With r2SCAN, we obtain for Al9VTa2 [Fmmm] (remark: doubtful: it includes the strain energy of another functional's geometry) a ΔHf of -0.35 eV atom⁻¹.